DFT results

[DFT (PBEsol)] clean Si0.5Ge0.5(001)-2×1, band of the antisymmetric Ge-H stretch of GeH3 bonded to Si (one mode per cell) at the reacting site after the step GeH4(g) → GeH3* + H* (at the two atoms of one dimer (bare Si and bare Si)), computational cell 2.5 nm² in area (remark: the product may have lower forms): avg. bond length (stretching bonds) = 1.536 Å
[r2SCAN+rVV10] otherwise H-covered Si(001)-2×1, band of the symmetric Si-H stretch of SiH3 bonded to Ge (one mode per cell) at the reacting site after the step SiH3CH3(g) → SiH3* + CH3* (at neighbouring atoms of two dimers in one row (bare Ge and bare Ge)), 2.4 nm² cell (remark: the product may have lower forms): avg. bond length (stretching bonds) = 1.485 Å, Cartesian force constant of the bonded pair projected onto the bond axis = 16.6 eV/Å²
[DFT (PBEsol)] β-Si₃N₄(0001) with 6.0 NH₂/nm² and 6.0 NH/nm², band of the antisymmetric N-H stretch of weakly hydrogen-bonded NH2 bonded to Si (one mode per cell) at the reacting site after the step N-H* + SiMe3Cl → N-SiMe2Cl* + CH4, computational cell 1.5 nm² in area (remark: the product may have lower forms): avg. bond length (stretching bonds) = 1.025 Å
[rev-vdW-DF2] α-cristobalite SiO₂(101) slab bearing 4.9 single silanols (≡Si-OH) per square nanometer of surface, band of the Si-O stretch of OH bonded to Si (mixed with the bend of OH bonded to Si; motion of the slab's own bonds; one mode per cell) at the reacting site before the step Hf-O-H* + SiH3(NiPr2) → Hf-O-SiH3* + HNiPr2 (earlier: HfCl4 binds at O-H and loses Cl as HCl, then H2O replaces the grafted group's Cl with OH, releasing HCl (three times)), computational cell 1.6 nm² in area: avg. bond length (stretching bonds) = 1.628 Å